DFT results

formula & system & functional & remark & Au 4f7/2 BE (vs. E$_{F}$, one-point calibration to experiment) [eV] & Au 4f7/2 BE shift from the substrate signal [eV] \\
\hline
bare Au(111) & surface Au atom (bonded to H and 9 Au; 0.1 Å above the adsorbate-free surface's top heavy atom; one of 4 alike) beside the adsorbed product of the step H2 → H* + H* (H2 dissociates at a bond to H), coverage 0.86 per nm² & RPBE ΔSCF on r2SCAN+rVV10 geometries & the real surface's full reconstruction is left out; the product may have lower forms & 83.75 & -0.19 \\